DFT results

Compound; Symmetry; Theory; Theoretical band gap [eV]
NaHfZrN3; C2/m, No. 12; DD-r2SCANH; 3.14